1. InAlSb2 (R3m), +0.75% biaxial strain in the (0001) plane: r2SCAN meta-GGA strain along the (0001) plane normal -0.402 %
2. 3R-S₂W (R3m, rhombohedral), -1.2% biaxial strain in the (0001) plane: rev-vdW-DF2 strain along the (0001) plane normal 0.719 %
3. GeSb2S4 (R-3m), -1% biaxial strain in the (0001) plane: r2SCAN+rVV10 strain along the (0001) plane normal 0.898 %
4. InGaAl3N5 (R3m), +1.5% biaxial strain in the (0001) plane: r2SCAN meta-GGA strain along the (0001) plane normal -0.611 %
5. As₂S₆Ti (R3, rhombohedral), -0.75% biaxial strain in the (0001) plane: HSE06+D3 strain along the (0001) plane normal 0.084 %
6. zinc tin fluoride ZnSnF₆ (R-3, rhombohedral), -1.5% biaxial strain in the (0001) plane: r2SCAN meta-GGA strain along the (0001) plane normal 0.920 %
7. hexagonal-diamond Ge (P63/mmc), +1.6% biaxial strain in the (0001) plane: r2SCAN meta-GGA strain along the (0001) plane normal -0.423 %
8. TaMo₆ intermetallic (R-3m, rhombohedral), -1% biaxial strain in the (0001) plane: r2SCAN meta-GGA strain along the (0001) plane normal 1.031 %
9. CsRbHCl (R3m), +0.8% biaxial strain in the (0001) plane: HSE06 hybrid DFT strain along the (0001) plane normal -0.646 %
10. cesium potassium gold antimonide Cs₃K₂AuSb₂ (R-3m, rhombohedral), -1.2% biaxial strain in the (0001) plane: r2SCAN meta-GGA strain along the (0001) plane normal 0.340 %
11. cesium sodium bismuth bromide CsNa₂BiBr₆ (R3, rhombohedral), +1.2% biaxial strain in the (0001) plane: r2SCAN meta-GGA strain along the (0001) plane normal -1.097 %
12. lanthanum titanium tantalum oxide LaTiTaO₆ (P-31c, trigonal), +1% biaxial strain in the (0001) plane: r2SCAN meta-GGA strain along the (0001) plane normal -1.124 %
13. LuInSe2 (R3m), -1% biaxial strain in the (0001) plane: HSE06 hybrid DFT strain along the (0001) plane normal 0.555 %
14. Ru₂Pt₃ intermetallic (R-3m, rhombohedral), +0.8% biaxial strain in the (0001) plane: r2SCAN meta-GGA strain along the (0001) plane normal -0.609 %
15. Al₂As₂InN (P3m1, trigonal), -3% biaxial strain in the (0001) plane: r2SCAN meta-GGA strain along the (0001) plane normal 1.552 %
16. AsIn₂P (R3m, rhombohedral), +2% biaxial strain in the (0001) plane: r2SCAN meta-GGA strain along the (0001) plane normal -1.128 %